ThPaHf3P5 (space group R3m); the learned potential PET-MAD, at its own relaxed structure and not DFT's; volume in a learned potential, at its own relaxed structure: 19.94 Å³ per atom; formation energy in a learned potential, at its own relaxed structures: -1.489 eV per atom; energy above rivals in a learned potential, at its own relaxed structures: 62 meV per atom